Simulation summary

As1 Pt5 Tl1 in No. 123 was studied in r2SCAN meta-GGA, where its calculated band gap Eg equals 0.0 eV.
Within DFT (PBE), Ag3 Br1 Te1 in No. 9 is found to have a calculated band gap Eg of 0.8 eV.
Cs3 Nb1 O4 in No. 121 was studied in HSE06 hybrid DFT, where its calculated band gap Eg equals 4.9 eV.
O4 Pt1 W1 in No. 65 was studied in HSE06 hybrid DFT, where its calculated band gap Eg equals 0.6 eV.
N2 O1 Sr1 U1 in No. 74 was studied in HSE06 hybrid DFT, where its calculated band gap Eg equals 1.8 eV.
lithium hydrosulfide in No. 40 was studied in HSE06 hybrid DFT, where its calculated band gap Eg equals 4.6 eV.
Within r2SCAN meta-GGA, Ba2 O6 Po1 Th1 in No. 14 is found to have a calculated band gap Eg of 3.3 eV.
K2PtH6 in Fm-3m was studied in r²SCANh, where its calculated band gap Eg equals 5.0 eV.